Computed values

Q: What does r²SCAN+rVV10 shifted to the HSE06 gap give for Cs₂Mn₃S₄ in C222, No. 21?
A: The refractive index n (λ → ∞) is 2.15, the electronic dielectric constant is 4.61, the refractive index at 589 nm is 2.24, the double refraction at long wavelengths is 0.110, the optical anisotropy Δn (589 nm) is 0.141 and the reciprocal dispersive power is 15.